Compound  Symmetry  System  Theory  Remark  Result
Mn3Fe2GeSi2  Cmcm  H interstitial  DFT-r2SCAN  -  binding energy Eb of one inserted H atom -0.05 eV; volume change on inserting one H atom 0.2 Å3; ΔM_tot of the cell on adding one H atom -0.38 Bohr magnetons; decrease in total magnetic moment on adding one H atom 0.38 Bohr magnetons
Sr3Sc2Si3O12  Ia-3d  H interstitial  DFT-r2SCAN  may include the filling of a band  binding energy Eb of one inserted H atom -2.25 eV